First-principles data

YRuIr (#74) by r2SCAN+SOC → density of states within about 0.2 eV of the Fermi energy 0.921 states/eV per atom
Na3In2GaO6 (#162), uniaxial [0001] strain of +1% by HSE06 hybrid DFT → calculated E_g (direct) 3.797 eV
Li2LaLuTe4 (#10) by AM05 → E_form -1.29 eV per atom
CrCo2Al (#139) by HSE06 hybrid DFT → total magnetic moment per atom 0.75 μB/atom [measured: CrCo2Al (Fm-3m): saturation moment per atom 0.325 μB (low temperature compared to Tc, SQUID magnetometry)]
TiRuNiAl (#99) by GGA-PBEsol → elastic stiffness constant C13 125.0 GPa, elastic stiffness constant C33 345.6 GPa, elastic stiffness constant C44 89.63 GPa, Hill-averaged Poisson ratio 0.291, speed of sound (longitudinal, polycrystalline) 6.652 km s⁻¹, isotropic aggregate V_S 3.613 km s⁻¹
AgSn (#63) by optB88-vdW → density of states within about 0.2 eV of the Fermi energy 0.387 states/eV per atom
Li2BaCaSb2 (#164) by GGA-PBEsol (remark: doubtful: the gap is so narrow that the bands may be inverted) → CBM effective mass 0.37 m_0
YInS3 (Cm) by PET-OMat-S+D3(BJ) (machine-learned potential) → volume 24.9 A^3/atom
GaAlN2 (#129), at 8 GPa by r2SCAN meta-GGA (remark: without LO-TO splitting) → highest optical phonon frequency at Γ 777 1/cm
Ir2Ag (#139) by GGA-PBEsol → (ρλ)_ab 8.310 10⁻¹⁶ Ω m², out-of-plane (c-axis) ρλ product 12.42 10⁻¹⁶ Ω m²
Co2AlGe2 (P-3m1), -2% biaxial strain in the (0001) plane by GGA-PBEsol (remark: without LO-TO splitting) → highest optical phonon frequency at Γ 386 1/cm
BaPd2Sn (#166), in the BaRh2Sn lattice by r2SCAN+D3(BJ)-ATM → density of states within about 0.2 eV of the Fermi energy 0.572 states/eV per atom, avg. Fermi velocity v_F 6.202 10⁵ m/s